First-principles data

When an unsupported 5-cation-layer (111) slab cleaved from ferroelectric o-HfO2 (Pca21) (polar c axis, 1 × (3 O → 2 N) per 45 Å² cell on each surface) is calculated with one-shot HSE06 on r2SCAN+rVV10 orbitals and geometries (remark: not checked against measurements; the k-mesh can miss a band edge), the electron affinity (from the bulk band edge, polarization's positive face) is 1.45 eV and the electron affinity (from the bulk band edge, polarization's negative face) is 2.21 eV.

When an unsupported 8-cation-layer (101) slab cleaved from ferroelectric o-ZrO2 (Pca21) (polar c axis, F⁻ adsorption on the positive face and F-for-O substitution on the negative face, 1 of each per 37 Å² surface cell) is calculated with r2SCAN+rVV10 (remark: not checked against measurements; the k-mesh can miss a band edge), the electron affinity (from the bulk band edge, polarization's positive face) is 2.51 eV and the electron affinity (from the bulk band edge, polarization's negative face) is 3.18 eV.

We ran HSE06 on r2SCAN+rVV10 geometries on an m-Hf0.5Zr0.5O2 (-111) slab in vacuum (P21/c, 3 cation layers) (alternating Hf/Zr layers, 4 substitution(s) of 2 F for one O per 44 Å² cell on each side) (remark: not checked against measurements; the k-mesh can miss a band edge) and found that its electron affinity (from the bulk band edge, mean of both faces) is 5.30 eV.

We ran one-shot HSE06 on r2SCAN+rVV10 orbitals and geometries on a substrate-free ultrathin film of anatase-type TiO2 (parent space group I41/amd, (112) orientation, 6 cation layers) (1 H2O adsorbed on each surface per 29 Å² cell) (remark: not checked against measurements; sensitive to the arrangement of H; one-shot gaps come out too wide in this compound; the k-mesh can miss a band edge) and found that its electron affinity (from the bulk band edge, mean of both faces) is 3.98 eV.

When a free-standing (100) nanosheet of β-Ga2O3 (C2/m) containing 8 layers of cations (bare slab, Miller indices for a 12.2 × 3.0 × 5.8 Å cell) is calculated with one-shot HSE06 on r2SCAN+rVV10 orbitals and geometries (remark: not checked against measurements; the k-mesh can miss a band edge), the electron affinity (from the bulk band edge, mean of both faces) is 4.06 eV.

We ran one-shot HSE06 on r2SCAN+rVV10 orbitals and geometries on a free-standing α-PbO2-type (Pbcn) SnO2(100) slab with 6 cation layers (bare slab, Miller indices for a 4.7 × 5.7 × 5.2 Å cell) (remark: not checked against measurements; a one-shot gap may be too wide; the k-mesh can miss a band edge) and found that its electron affinity (from the bulk band edge, mean of both faces) is 6.61 eV.